Computed values

rhombohedral vanadium molybdenum nitride (VMo2N3) in R32 / PBEsol / density of states N(E) averaged over approximately EF ± 0.2 eV 0.501 states/eV per atom / Hill-averaged shear modulus GH 229.1 GPa / Young's modulus E in the Hill approximation 570.9 GPa / C11 677.4 GPa / C12 188.7 GPa / C13 201.8 GPa
Mg3PBr3 in Pm-3m / LDA / bulk elastic modulus 53 GPa
rhombohedral Ga5As4Sb in R3m / PBE0 / theoretical lowest direct bandgap 1.051 eV
monoclinic potassium lanthanum niobium oxide (KLa2NbO6) in C2/m, -2% biaxial strain in the (001) plane / HSE06 (remark: without LO-TO splitting) / highest Γ-point phonon frequency 817 cm^-1